Computed values

[r2SCAN meta-GGA] diamond cubic lead: density of states within about 0.4 eV of the Fermi level = 0.273 states/eV per atom, highest zone-centre vibration of the computed cell = 113.4 cm⁻¹
[DFT (PBEsol)] V10CrMo (space group C2/m) (remark: doubtful: it relaxed to a cell whose proportions differ from the given one's by over 8%): density of states within about 0.4 eV of the Fermi level = 1.386 states/eV per atom, shear modulus (Hill average) = 43.35 GPa, Young's modulus (Hill average) = 121.6 GPa, highest zone-centre vibration of the computed cell = 296.0 cm⁻¹, energy of mixing from V5Cr and V5Mo in the Cmmm structure = 4.793 meV/atom, Poisson's ratio (Hill average) = 0.403
[r2SCAN meta-GGA] MoCrSi4C6 (space group P3m1): density of states within about 0.4 eV of the Fermi level = 0.199 states/eV per atom, spin polarisation near the Fermi level = 13.86 %, largest spin moment on one atom = 1.953 μB
[r2SCAN meta-GGA] intermetallic HfV2Rh9 (space group P-3m1), +1.6% biaxial strain parallel to (0001), zero out-of-plane strain: density of states within about 0.4 eV of the Fermi level = 0.719 states/eV per atom, energy relative to the unstrained cell = 13.79 meV/atom, mean in-plane stress, positive in tension = 9.416 GPa
[r2SCAN meta-GGA] intermetallic Mg4Mn3RuAl4 (space group Immm): density of states within about 0.4 eV of the Fermi level = 0.484 states/eV per atom, spin polarisation near the Fermi level = -33.41 %, largest spin moment on one atom = 3.546 μB
[MS1] Ni4CuAgAl6 (space group C2/m): density of states within about 0.4 eV of the Fermi level = 0.304 states/eV per atom
[WC] NiCoPd2Ca2P4 (space group C222): density of states within about 0.4 eV of the Fermi level = 0.543 states/eV per atom, spin polarisation near the Fermi level = -15.70 %, largest spin moment on one atom = 0.864 μB
[HISS+SOC] ordered WSi0.75Ge1.25 (space group Imm2), 15 GPa: density of states within about 0.4 eV of the Fermi level = 0.081 states/eV per atom
[DFT (PBEsol)] CsCl-type PdCa: density of states within about 0.4 eV of the Fermi level = 0.376 states/eV per atom
[HSE06 hybrid DFT] NbCoNiSi2 (niobium cobalt nickel silicide) (space group F222): density of states within about 0.4 eV of the Fermi level = 0.255 states/eV per atom, spin polarisation near the Fermi level = -38.69 %, largest spin moment on one atom = 1.480 μB
[DFT-LDA] Ga2InN2Sb (space group Imm2): density of states within about 0.4 eV of the Fermi level = 0.201 states/eV per atom
[r2SCAN meta-GGA] NiZnSrSi2N (space group F222): density of states within about 0.4 eV of the Fermi level = 0.320 states/eV per atom, highest zone-centre vibration of the computed cell = 971.4 cm⁻¹, energy of mixing from SrNi2Si2N and SrZn2Si2N in the I4/mmm structure = 21.7 meV/atom
[LDA (VWN)] intermetallic Ni8AgAu (space group P2/m): density of states within about 0.4 eV of the Fermi level = 1.470 states/eV per atom, spin polarisation near the Fermi level = -60.56 %, largest spin moment on one atom = 0.671 μB
[DFT (PBEsol)] Y6InBiO2 (yttrium indium bismuth oxide) (space group Fm-3m): density of states within about 0.4 eV of the Fermi level = 0.825 states/eV per atom, shear modulus (Hill average) = 31.33 GPa, Young's modulus (Hill average) = 83.84 GPa, highest zone-centre vibration of the computed cell = 380.4 cm⁻¹, energy of mixing from Y3InO and Y3BiO in the Pm-3m structure = 3.278 meV/atom, Poisson's ratio (Hill average) = 0.338
[HSE06 hybrid DFT] Mo3TiSi2C6 (space group P3m1): density of states within about 0.4 eV of the Fermi level = 0.303 states/eV per atom
[r2SCAN+SOC] intermetallic IrPtRh2 (space group P2/m): density of states within about 0.4 eV of the Fermi level = 1.318 states/eV per atom, energy of mixing from IrRh and PtRh in the R-3m structure = 30.07 meV/atom
[r2SCAN+D3(BJ)] Hf3Te2 (hafnium telluride) (space group I4/mmm): density of states within about 0.4 eV of the Fermi level = 0.477 states/eV per atom
[HSE06 hybrid DFT] intermetallic MgZr3 (space group Fmmm): density of states within about 0.4 eV of the Fermi level = 0.761 states/eV per atom
[r2SCAN meta-GGA] YMgB4 (yttrium magnesium boride) (space group P6/mmm), (1+1) SL: density of states within about 0.4 eV of the Fermi level = 0.262 states/eV per atom, Drude plasma energy (mean over directions) = 4.129 eV, Drude plasma energy (in the basal plane) = 4.510 eV, Drude plasma energy (along c) = 3.235 eV, resistivity times mean free path, ρλ (mean over directions) = 16.68 10⁻¹⁶ Ω m², resistivity times mean free path, ρλ (in the basal plane) = 14.20 10⁻¹⁶ Ω m²
[HSE06 hybrid DFT] ordered MgMnSi0.75Ge0.25 (space group I4mm), +1.5% uniaxial deformation along [110], cell otherwise fixed (remark: not the ground state): density of states within about 0.4 eV of the Fermi level = 0.282 states/eV per atom, spin polarisation near the Fermi level = -17.22 %, largest spin moment on one atom = 4.183 μB
[HSE06 hybrid DFT] Pr2CoCu3B4 (praseodymium cobalt copper boride) (space group C222): density of states within about 0.4 eV of the Fermi level = 0.369 states/eV per atom, spin polarisation near the Fermi level = 19.17 %, largest spin moment on one atom = 1.984 μB
[HSE06 hybrid DFT] intermetallic Pt4Pd6LiCu (space group I4/mmm): density of states within about 0.4 eV of the Fermi level = 0.842 states/eV per atom
[DFT (PBEsol)] FeMnPt3Ni4 (space group Imm2): density of states within about 0.4 eV of the Fermi level = 1.179 states/eV per atom, spin polarisation near the Fermi level = -0.43 %, shear modulus (Hill average) = 97.82 GPa, Young's modulus (Hill average) = 255.4 GPa, highest zone-centre vibration of the computed cell = 277.2 cm⁻¹, largest spin moment on one atom = 3.210 μB
[r2SCAN meta-GGA] PdPt3Te4 (palladium platinum telluride) (space group C2/m): density of states within about 0.4 eV of the Fermi level = 0.516 states/eV per atom, shear modulus (Hill average) = 13.63 GPa, Young's modulus (Hill average) = 39.42 GPa, highest zone-centre vibration of the computed cell = 159.9 cm⁻¹, energy of mixing from PdTe and PtTe in the P63/mmc structure = -5.825 meV/atom, Poisson's ratio (Hill average) = 0.446